{"formula": "barium tantalum gallium silicate", "sg": "P321", "xc": "HSE06", "ε∞": 3.18, "refractive index n": 1.78, "birefringence magnitude": 0.037, "R (below Eg)": 0.079, "electronic part of the polarisability (αel) [Å³ per formula unit]": 32.9}
{"formula": "CdC₂H₃PO₃·H₂O", "sg": "Pmn2₁", "xc": "r2SCAN and r2SCAN+rVV10", "ε∞": 2.80, "ionic dielectric constant": 3.57, "refractive index n": 1.67, "birefringence magnitude": 0.102, "R (below Eg)": 0.064, "electronic part of the polarisability (αel) [Å³ per formula unit]": 11.6}
{"formula": "NiMn2(PO4)3", "sg": "C2", "xc": "HSE06", "ε∞": 3.82, "refractive index n": 1.95, "birefringence magnitude": 0.046, "R (below Eg)": 0.104, "electronic part of the polarisability (αel) [Å³ per formula unit]": 24.1}
{"formula": "AlCrS3", "sg": "Cmc21", "xc": "HSE06", "ε∞": 6.19, "refractive index n": 2.49, "birefringence magnitude": 0.348, "R (below Eg)": 0.182, "electronic part of the polarisability (αel) [Å³ per formula unit]": 14.6}
{"formula": "Ba3YRhO6", "sg": "R-3c", "xc": "r2SCAN", "ε∞": 4.74, "ionic dielectric constant": 10.2, "refractive index n": 2.18, "birefringence magnitude": 0.147, "R (below Eg)": 0.137, "electronic part of the polarisability (αel) [Å³ per formula unit]": 23.4}
{"formula": "CrSnGeO₆", "sg": "P4₂nm", "xc": "r2SCAN+U and HSE06", "ε∞": 5.27, "ionic dielectric constant": 19.0, "refractive index n": 2.30, "birefringence magnitude": 0.047, "R (below Eg)": 0.155, "electronic part of the polarisability (αel) [Å³ per formula unit]": 12.9}
{"formula": "Er₂Zn(SO₄)₂(TeO₃)₂", "sg": "P1̄", "xc": "r2SCAN", "ε∞": 3.31, "ionic dielectric constant": 5.99, "refractive index n": 1.82, "birefringence magnitude": 0.104, "R (below Eg)": 0.085, "electronic part of the polarisability (αel) [Å³ per formula unit]": 29.1}
{"formula": "orthorhombic KCdF3", "sg": "Pnma", "expt.": "refractive index 1.46 (at 589 nm)", "xc": "HSE06", "ε∞": 2.16, "refractive index n": 1.47, "birefringence magnitude": 0.001, "R (below Eg)": 0.036, "electronic part of the polarisability (αel) [Å³ per formula unit]": 5.37}